Simulation summary

Formula, Symmetry, Case, Functional, Result
ordered In0.5Ga0.5Sb, P-4m2, superlattice with a 4 + 4 repeat, r2SCAN, crystallographic density Dx 5.563 g/cc; average distance from each atom to its closest neighbor 2.740 Å; unit-cell edge length a 4.491 Å; c 25.34 Å; mean interatomic distance between indium and its 4 nearest neighbouring atoms 2.810 Å; mean interatomic distance between gallium and its 4 nearest neighbouring atoms 2.688 Å
Ti4Zr4BiSb3, Amm2, -, r2SCAN, crystallographic density Dx 7.337 g/cc; average distance from each atom to its closest neighbor 2.820 Å; unit-cell edge length a 5.809 Å; b-axis lattice constant 5.809 Å; c 15.16 Å; mean interatomic distance between bismuth and its 9 nearest neighbouring atoms 2.981 Å
HfTa3P2, I4mm, -, r2SCAN, crystallographic density Dx 13.24 g/cc; average distance from each atom to its closest neighbor 2.605 Å; unit-cell edge length a 3.774 Å; c 13.79 Å; average distance from the Ta site to the atoms in its nearest-neighbour shell 2.677 Å
Sr8N4Se, F-43m, -, HSE06, crystallographic density Dx 3.776 g/cc; average distance from each atom to its closest neighbor 2.663 Å; unit-cell edge length a 11.37 Å; mean interatomic distance between strontium and its 3 nearest neighbouring atoms 2.646 Å